Within r2SCAN, TiW (P2$_{1}$/m) (biaxial ε$_{∥}$ = +1.5%, (001) plane) is found to have an electronic DOS in a window of about ±0.2 eV centered on the Fermi energy of 1.072 states/eV per atom, a Fermi velocity averaged over the Fermi surface of 3.464 10⁵ m/s, an elastic strain energy of 5.442 meV per atom and a mean in-plane normal stress in the tension-positive convention of 3.653 GPa. A sheet of W2Mo2Se3STe4 (+1% biaxial strain in its plane) was studied in PBE (remark: doubtful), where its electron affinity (EA) equals 4.32 eV. N$_{4}$Ru$_{3}$Ta (P$\bar{3}$m1) was studied in PBE, where its average volume per atom equals 10.9 Å3/atom. CuHgNaTe$_{2}$ (P$\bar{4}$m2) was studied in PET-MAD-S 1.6 (machine-learned potential), where its formation energy from the elements equals -0.26 eV atom⁻¹.